Computed values

[r2SCAN+rVV10] B3-type AlN:Hf with cation-site occupancies of 12.5% Hf and 4.17% compensating vacancies, stress-free, one quasi-random Al40Hf6N48 cell: cell volume divided by the number of cation sites = 21.67 Å3